Computed values

- SrPtAs (space group I41md), (1 0 0) slab, 12.8 Å film: LDA (remark: doubtful: it includes the strain energy of another functional's geometry) specific surface energy 1.22 J m⁻²
- AuSiAs (space group P1), neutral point defect Va_As, 36-atom cell: HSE06 calculated widest band gap in the vicinity of the Fermi level 0.448 eV, calculated energy separation between the highest filled and lowest empty states 0.000 eV
- ScZr2Zn5 (space group I4/mmm), (1 0 0) slab, 11.1 Å film: r2SCAN workfunction 4.01 eV
- Mn2Au3Al (space group P4mm): MACE-MPA-0 (machine-learned potential) lowest optical phonon frequency at Γ (imaginary shown as negative) 54.75 1/cm